Computed values

When Hf2ZrTiN4 [Pmmm] is calculated with r2SCAN+rVV10 (remark: doubtful: it includes the strain energy of another functional's geometry), the E_form is -2.0 eV/atom.

We ran r2SCAN on HgS7Sn3Zn3 [R3m, #160] and found that its E_form is -0.5 eV/atom.

We ran r2SCAN on TeS2 [P-3m1] (remark: doubtful: it includes the strain energy of another functional's geometry) and found that its E_form is 0.1 eV/atom.

We ran r2SCAN on Pt2Ni [C2/m] and found that its E_form is -0.1 eV/atom.

We ran PBEsol+SOC on MgRh2Ta [P4/mmm, #123] (remark: doubtful: it relaxed to a cell whose proportions differ from the given one's by over 8%) and found that its E_form is -0.5 eV/atom.

We ran MACE-MPA-0 (machine-learned potential) on Co4ReTi [F-43m, #216] and found that its E_form is -0.1 eV/atom.

We ran r2SCAN on SeTe3Zr [Ama2, #40] and found that its E_form is -0.7 eV/atom.

When Al4S3Te3 [Cm, #8] is calculated with HSE06, the E_form is -0.9 eV/atom.

When Fe3SnS2 [P63/mmc] is calculated with HSE06 (remark: doubtful: it includes the strain energy of another functional's geometry), the E_form is 0.0 eV/atom.

We ran RPA@r2SCAN on TaPd2Cu [P4/mmm] and found that its E_form is -0.3 eV/atom.

When Cu5InSn2 [Pmm2, #25] is calculated with LDA (remark: doubtful: it includes the strain energy of another functional's geometry), the E_form is 0.1 eV/atom.

When CuLiSnTe3 [P21/m, #11] is calculated with PBEsol, the E_form is -0.3 eV/atom.

We ran LAK on Sc2SiS [R-3m] (remark: doubtful: it includes the strain energy of another functional's geometry) and found that its E_form is -1.3 eV/atom.

When Ba5SrLa2In8 [I4/mmm] is calculated with PET-MAD-S 1.6 (machine-learned potential), the E_form is -0.6 eV/atom.

When AgAuCu4Y6 [I4/mmm, #139] is calculated with PBEsol, the E_form is -0.3 eV/atom.

We ran r2SCAN on Co3Ga4Pt [R3, #146] and found that its E_form is -0.3 eV/atom.

When CoNb5 [Cmmm, #65] is calculated with HSE06, the E_form is 0.1 eV/atom.

When Ba2CaO9ScTi2 [P-3m1, #164] is calculated with r2SCAN, the E_form is -3.3 eV/atom.

We ran SOGGA on Al2AsN [R-3m, #166] and found that its E_form is -0.2 eV/atom.

When Rh3Ta [P63/mmc, #194] is calculated with HSE06 (remark: doubtful: it includes the strain energy of another functional's geometry), the E_form is -0.8 eV/atom.

When AgAl5Ti4 [P4/mmm, #123] is calculated with MACE-MPA-0 (machine-learned potential), the E_form is -0.4 eV/atom.

We ran MS-PBEl on AsCu3S3Se [Cm, #8] (remark: doubtful: it includes the strain energy of another functional's geometry) and found that its E_form is -0.1 eV/atom.

We ran AM05 on HfN8O4Zr7 [Imm2, #44] (remark: doubtful: it includes the strain energy of another functional's geometry) and found that its E_form is -2.1 eV/atom.

We ran WC on As2Ba2Mg [Ibam, #72] (remark: doubtful: it includes the strain energy of another functional's geometry) and found that its E_form is -1.1 eV/atom.

When Al3Ni4Pd [P4/mmm, #123] is calculated with PBEsol, the E_form is -0.6 eV/atom.

When GeMgZn [P63/mmc, #194] is calculated with PBEsol, the E_form is -0.1 eV/atom.

When PdPt6 [R-3m] is calculated with r2SCAN, the E_form is 0.1 eV/atom.

Experiment gives Al4C3 (R-3m) a formation enthalpy of -209 kJ/mol (298 K). When rhombohedral aluminium carbide [R-3m, #166] is calculated with SOGGA, the E_form is 0.0 eV/atom.

When La3Ru2Zn4 [C2/m, #12] is calculated with optB88-vdW, the E_form is -0.3 eV/atom.

When Al15La3O37Ti5 [Cc, #9] is calculated with PBEsol, the E_form is -3.1 eV/atom.

We ran r2SCAN+D3(BJ) on Ga2S2Se [R-3m, #166] and found that its E_form is -0.7 eV/atom.

We ran HSE06 on MnFe2PtPd2 [P4mm] (remark: doubtful: it includes the strain energy of another functional's geometry) and found that its E_form is -0.4 eV/atom.